DFT results

Task: estimate the HSE06 result for CrVO4-type titanium orthosilicate.
Answer: net magnetic moment μ 0.00 Bohr magnetons per atom

Task: estimate the HSE06 result for yttrium oxysulphide [P63/mmc].
Answer: net magnetic moment μ 0.00 Bohr magnetons per atom

Task: estimate the r2SCAN result for IrSiP [Pmn21].
Answer: net magnetic moment μ 0.00 Bohr magnetons per atom

Q: What does r²SCAN+rVV10 give for SrY3Te4 (strontium yttrium telluride) [P63mc]?
A: The net magnetic moment μ is 0.00 Bohr magnetons per atom.

Task: estimate the optB88-vdW result for Na4Bi2O (sodium bismuth oxide) [P2/m].
Answer: net magnetic moment μ 0.00 Bohr magnetons per atom

Q: What does r2SCAN give for the Mg-Cu-Sn compound Mg3Cu8Sn [R3m]?
A: The net magnetic moment μ is 0.00 Bohr magnetons per atom.

Task: estimate the r2SCAN result for Cu3ZnS8 [R-3].
Answer: net magnetic moment μ 0.00 Bohr magnetons per atom

Task: estimate the r2SCAN result for NaCuO [Cmme].
Answer: net magnetic moment μ 0.00 Bohr magnetons per atom

Task: estimate the r²SCAN+U result for K5CuO2(O2) [Cc].
Answer: net magnetic moment μ 0.00 Bohr magnetons per atom

Q: What does r2SCAN give for Ba2YO4 (barium yttrium oxide) [I4/mmm]?
A: The net magnetic moment μ is 0.14 Bohr magnetons per atom.

Q: What does r2SCAN give for SrHfV2MoO11 [Cc]?
A: The net magnetic moment μ is 0.00 Bohr magnetons per atom.

Task: estimate the r2SCAN result for CaCu4P2 [P42/mnm].
Answer: net magnetic moment μ 0.00 Bohr magnetons per atom

Q: What does rev-vdW-DF2 give for HfMoTe2SeS [P-3m1]?
A: The net magnetic moment μ is 0.00 Bohr magnetons per atom.

Task: estimate the r²SCAN+U result for CaSnW2O8 (calcium tin tungsten oxide) [C2].
Answer: net magnetic moment μ 0.00 Bohr magnetons per atom

Q: What does r²SCAN+rVV10 give for Fe2Se3S [Pm]?
A: The net magnetic moment μ is 0.00 Bohr magnetons per atom.

Q: What does r²SCAN+rVV10 give for the Cu-Al compound CuAl5 [Cmcm]?
A: The net magnetic moment μ is 0.00 Bohr magnetons per atom.

Q: What does r2SCAN give for lutetium borate [P-62c]?
A: The net magnetic moment μ is 0.00 Bohr magnetons per atom.

Q: What does r²SCAN+rVV10 give for BeInAlSiAs4 [I-4]?
A: The net magnetic moment μ is 0.00 Bohr magnetons per atom.

Q: What does r2SCAN give for YMg2Zr5CN7 [I4mm]?
A: The net magnetic moment μ is 0.00 Bohr magnetons per atom.

Q: What does r2SCAN give for the Pd-Cu-Ga compound Pd5Cu2Ga [Pbam]?
A: The net magnetic moment μ is 0.00 Bohr magnetons per atom.

Task: estimate the rev-vdW-DF2 result for CdZnS2 (cadmium zinc sulfide) [R3m].
Answer: net magnetic moment μ 0.00 Bohr magnetons per atom

Q: What does r2SCAN give for Re4Os2Ir [P63/mmc]?
A: The net magnetic moment μ is 0.00 Bohr magnetons per atom.

Task: estimate the r²SCAN+U result for TiTaO4 (titanium tantalum oxide) [Pc].
Answer: net magnetic moment μ 0.00 Bohr magnetons per atom

Task: estimate the vdW-DF-cx result for the Cu-Ga-Al compound CuGa2Al2 [I4/mmm].
Answer: net magnetic moment μ 0.00 Bohr magnetons per atom